According to HSE06, Ga substituting for W in scheelite-type BaWO4 in I41/a (1 in 8) has a computed largest gap near EF of 3.475 eV, a computed HOMO-LUMO gap of 0.811 eV, a total spin moment per cell of 3 μB and a largest local magnetic moment (spin contribution) of 0.652 μB.